Simulation summary

When La2N2Pd [I4/mmm] is calculated with DFT (r2SCAN), the nearest neighbours (Pd–N) is 2.13 Å and the nearest neighbours (La–N) is 2.37 Å.

When BaMo6Se8 [R-3] is calculated with DFT (r2SCAN), the nearest neighbours (Mo–Se) is 2.51 Å and the nearest neighbours (Ba–Se) is 3.11 Å.

When Br6HfSr [C2/m] is calculated with r²SCAN+rVV10, the nearest neighbours (Hf–Br) is 2.59 Å and the nearest neighbours (Sr–Br) is 3.02 Å.

When Bi2Cu9Ti12O36 [P-3] is calculated with r²SCAN+U, the nearest neighbours (Ti–O) is 1.88 Å, the nearest neighbours (Cu–O) is 1.95 Å and the nearest neighbours (Bi–O) is 2.37 Å.

When NbRu3Y2 [Cmmm] is calculated with DFT (r2SCAN), the nearest neighbours (Nb–Ru) is 2.67 Å and the nearest neighbours (Y–Ru) is 2.80 Å.

We ran DFT (r2SCAN) on Ge3La2Mg [Pnma] and found that its nearest neighbours (Ge–Ge) is 2.52 Å, its nearest neighbours (Mg–Ge) is 2.69 Å and its nearest neighbours (La–Ge) is 3.09 Å.

We ran r²SCAN+U on Ag3F8Fe [P1] and found that its nearest neighbours (Fe–F) is 1.89 Å and its nearest neighbours (Ag–F) is 2.11 Å.

We ran DFT (r2SCAN) on Ca2Ag3AlGe4 [P-4m2] and found that its nearest neighbours (Ag–Ge) is 2.52 Å, its nearest neighbours (Al–Ge) is 2.63 Å and its nearest neighbours (Ca–Ge) is 3.21 Å.

When Ca3CrN4 [Pmn21] is calculated with DFT (r2SCAN), the nearest neighbours (Cr–N) is 1.69 Å and the nearest neighbours (Ca–N) is 2.20 Å.

When AuFePt2 [R-3m] is calculated with DFT (r2SCAN), the nearest neighbours (Fe–Pt) is 2.62 Å and the nearest neighbours (Au–Au) is 2.78 Å.

We ran r²SCAN+rVV10 on AgTeS2Br [P21/m] and found that its nearest neighbours (Te–S) is 2.35 Å, its nearest neighbours (Ag–S) is 2.46 Å and its nearest neighbours (Ag–Br) is 2.57 Å.

We ran r²SCAN+rVV10 on Mg3SnTe4 [P2/c] and found that its nearest neighbours (Mg–Te) is 2.92 Å and its nearest neighbours (Sn–Te) is 3.10 Å.

When AsFrSr [P4/nmm] is calculated with r²SCAN+rVV10, the nearest neighbours (Sr–As) is 3.12 Å and the nearest neighbours (Fr–As) is 3.67 Å.

We ran DFT (r2SCAN) on Ga2Mg8Zn3 [Cmmm] and found that its nearest neighbours (Mg–Ga) is 2.71 Å and its nearest neighbours (Mg–Zn) is 2.81 Å.

We ran r²SCAN+rVV10 on La3Sb3Sr [P213] and found that its nearest neighbours (La–Sb) is 3.22 Å and its nearest neighbours (Sr–Sb) is 3.27 Å.

We ran r²SCAN+U on CrF6MgTl2 [I4/mmm] and found that its nearest neighbours (Cr–F) is 1.99 Å, its nearest neighbours (Mg–F) is 2.00 Å and its nearest neighbours (Tl–F) is 2.92 Å.

We ran DFT (r2SCAN) on Mn5PdPt4 [Pmmm] and found that its nearest neighbours (Mn–Pt) is 2.70 Å and its nearest neighbours (Mn–Pd) is 2.72 Å.

When Au6CaZn3 [P1] is calculated with DFT (r2SCAN), the nearest neighbours (Au–Zn) is 2.61 Å and the nearest neighbours (Ca–Zn) is 3.14 Å.

When C22H28I2N4O2PtS2 [P-1] is calculated with r²SCAN+rVV10, the nearest neighbours (Pt–S) is 2.32 Å and the nearest neighbours (Pt–I) is 2.63 Å.

When In2MnPd3 [Cmmm] is calculated with DFT (r2SCAN), the nearest neighbours (Mn–Pd) is 2.71 Å and the nearest neighbours (Pd–In) is 2.77 Å.

When AlRh2Ti6 [C2/m] is calculated with DFT (r2SCAN), the nearest neighbours (Ti–Rh) is 2.61 Å and the nearest neighbours (Rh–Al) is 2.72 Å.

When Fe5GaGe2 [I4/mmm] is calculated with DFT (r2SCAN), the nearest neighbours (Fe–Fe) is 2.62 Å, the nearest neighbours (Fe–Ge) is 2.62 Å and the nearest neighbours (Ga–Ge) is 2.62 Å.

When LiRu2Sc3 [P4/mmm] is calculated with DFT (r2SCAN), the nearest neighbours (Sc–Ru) is 2.69 Å and the nearest neighbours (Li–Li) is 3.22 Å.

We ran r²SCAN+rVV10 on AuBa2Bi [Fm-3m] and found that its nearest neighbours (Ba–Au) is 3.58 Å and its nearest neighbours (Ba–Bi) is 3.58 Å.